Computed values

ωB97M(2)//PBE0-D3(BJ) run on gas-phase reaction VO(OEt)3 → VO(OEt)2 + OEt (remark: not checked against measurements) finished: bond dissociation enthalpy at 298 K = 378.1 kJ/mol
ωB97M(2)//PBE0-D3(BJ) run on gas-phase reaction V(SiMe3)4 → V(SiMe3)3 + SiMe3 (remark: not checked against measurements) finished: bond dissociation enthalpy at 298 K = 185.0 kJ/mol
CCSD(T)//PBE0-D3(BJ) run on the gas-phase reaction GeMe3(NH2) → GeMe2(NH2) + Me finished: bond dissociation enthalpy at 298 K = 329.8 kJ/mol
ωB97M-V//PBE0-D3(BJ) run on gas-phase reaction Si(allyl)H3 → SiH3 + allyl (remark: not checked against measurements) finished: bond dissociation enthalpy at 298 K = 304.7 kJ/mol, Gibbs energy of reaction at 298 K and 1 bar = 260 kJ/mol, Gibbs energy of reaction at 500 K and 1 bar = 228 kJ/mol, Gibbs energy of reaction at 700 K and 1 bar = 197 kJ/mol
r2SCAN-D4//PBE0-D3(BJ) run on gas-phase reaction Co(CO)2(NO)(PEt3) → Co(CO)(NO)(PEt3) + CO (remark: this method missed its lab check; the functionals disagree widely; the program warned about an electronic state) finished: bond dissociation enthalpy at 298 K = 214.7 kJ/mol
ωB97M(2)//PBE0-D3(BJ) run on gas-phase reaction Sr(OAc)2 → Sr(OAc) + OAc (remark: not checked against measurements) finished: bond dissociation enthalpy at 298 K = 524.5 kJ/mol
ωB97M-V//PBE0-D3(BJ) run on gas-phase reaction GaMe2(acac) → GaMe2 + acac, acac: acetylacetonato (remark: not checked against measurements) finished: bond dissociation enthalpy at 298 K = 453.1 kJ/mol, Gibbs energy of reaction at 298 K and 1 bar = 390 kJ/mol, Gibbs energy of reaction at 500 K and 1 bar = 347 kJ/mol, Gibbs energy of reaction at 700 K and 1 bar = 304 kJ/mol
PBE0-D3(BJ) run on gas-phase reaction Ta(CF3)Cl4 → TaCl4 + CF3 finished: bond dissociation enthalpy at 298 K = 187.8 kJ/mol, reaction entropy at 298 K and 1 bar = 180 J/(mol K)
CCSD(T)//PBE0-D3(BJ) run on gas-phase reaction GeH2Et2 → GeHEt2 + H finished: bond dissociation enthalpy at 298 K = 359.1 kJ/mol
CCSD(T)//PBE0-D3(BJ) run on the gas-phase reaction SbMe2Et → SbMe2 + Et finished: bond dissociation enthalpy at 298 K = 236.8 kJ/mol
CCSD(T)//PBE0-D3(BJ) run on the gas-phase reaction WOCl4(SMe2) → WOCl4 + Me2S finished: bond dissociation enthalpy at 298 K = 73.1 kJ/mol
r2SCAN-D4//PBE0-D3(BJ) run on the gas-phase reaction YCp2F → YCp2 + F (remark: not checked against measurements) finished: bond dissociation enthalpy at 298 K = 659.5 kJ/mol
ωB97M(2)//PBE0-D3(BJ) run on gas-phase reaction In(CH2tBu)Cl2 → InCl2 + CH2tBu (remark: not checked against measurements) finished: bond dissociation enthalpy at 298 K = 265.6 kJ/mol
ωB97M(2)//PBE0-D3(BJ) run on gas-phase reaction Ni(vtms)(CO)3 → Ni(vtms)(CO)2 + CO, vtms: vinyltrimethylsilane (remark: this method missed its lab check) finished: bond dissociation enthalpy at 298 K = 109.6 kJ/mol
ωB97M(2)//PBE0-D3(BJ) run on gas-phase reaction Y(OEt)3 → Y(OEt)2 + OEt (remark: not checked against measurements) finished: bond dissociation enthalpy at 298 K = 451.2 kJ/mol
ωB97M(2)//PBE0-D3(BJ) run on gas-phase reaction AlMe2(NEtMe) → AlMe(NEtMe) + Me (remark: not checked against measurements) finished: bond dissociation enthalpy at 298 K = 354.4 kJ/mol
r2SCAN-D4//PBE0-D3(BJ) run on gas-phase reaction CoCl2(SMe2) → CoCl2 + Me2S (remark: this method missed its lab check) finished: bond dissociation enthalpy at 298 K = 98.9 kJ/mol
r2SCAN-D4//PBE0-D3(BJ) run on gas-phase reaction In(tfac)3 → In(tfac)2 + tfac, tfac: trifluoroacetylacetonato (remark: not checked against measurements) finished: bond dissociation enthalpy at 298 K = 369.2 kJ/mol
r2SCAN-D4//PBE0-D3(BJ) run on the gas-phase reaction MoCl5(thf) → MoCl5 + THF, thf: tetrahydrofuran (remark: this method missed its lab check) finished: bond dissociation enthalpy at 298 K = 83.5 kJ/mol
r2SCAN-D4//PBE0-D3(BJ) run on gas-phase reaction Ir(MeCp)(cod) → Ir(MeCp) + cod, cod: 1,5-cyclooctadiene (remark: not checked against measurements) finished: bond dissociation enthalpy at 298 K = 493.4 kJ/mol
ωB97M(2)//PBE0-D3(BJ) run on gas-phase reaction Ti(nPr)4 → Ti(nPr)3 + nPr finished: bond dissociation enthalpy at 298 K = 255.5 kJ/mol
ωB97M-V//PBE0-D3(BJ) run on the gas-phase reaction AlMe2Cl(C2H4) → AlMe2Cl + C2H4 (remark: this method missed its lab check; a ligand is only loosely held) finished: bond dissociation enthalpy at 298 K = 38.2 kJ/mol, Gibbs energy of reaction at 298 K and 1 bar = -6 kJ/mol, Gibbs energy of reaction at 500 K and 1 bar = -36 kJ/mol, Gibbs energy of reaction at 700 K and 1 bar = -64 kJ/mol
CCSD(T)//PBE0-D3(BJ) run on gas-phase reaction MgCp2(NCMe) → MgCp2 + MeCN, NCMe: acetonitrile (remark: not checked against measurements) finished: bond dissociation enthalpy at 298 K = 16.9 kJ/mol
ωB97M-V//PBE0-D3(BJ) run on gas-phase reaction TaCl4(OtBu) → TaCl3(OtBu) + Cl finished: bond dissociation enthalpy at 298 K = 373.3 kJ/mol, Gibbs energy of reaction at 298 K and 1 bar = 328 kJ/mol, Gibbs energy of reaction at 500 K and 1 bar = 297 kJ/mol, Gibbs energy of reaction at 700 K and 1 bar = 266 kJ/mol